Formula & Space group & Case & Functional & Remark & Ballistic conductance projected onto the H adsorbate, normalized to the total [%] & G_layer/G_total (ballistic, layer 1 from the top, Co) [%] & G_layer/G_total (ballistic, layer 2 from the top, Si) [%] & G_layer/G_total (ballistic, layer 3 from the top, Co) [%] & G_layer/G_total (ballistic, layer 4 from the top, Si) [%] & G_layer/G_total (ballistic, layer 5 from the top, Co) [%] \\
\hline
cubic CoSi & P2₁3 & freestanding 0.76 nm thick membrane with (111) surface orientation, made, 12 atomic layers, unlike faces with the top one Co-terminated and cut 0.71 Å above the next Si layer, with 3 H atoms/nm² adsorbed in an ordered layer on the top face, 300 K, current along [10-1], by projection on atomic spheres & r2SCAN & magnetic here, unlike the bulk, perhaps spuriously; functionals differ widely on its moments; very sensitive to the Fermi level & 0.1 & 5.8 & 2.1 & 28.4 & 0.6 & 7.0 \\